We ran HSE12s on CdI2-type silicon disulfide (P-3m1) (remark: doubtful: it includes the strain energy of another functional's geometry) and found that its energy relative to the P6322 structure is -167.8 meV/atom.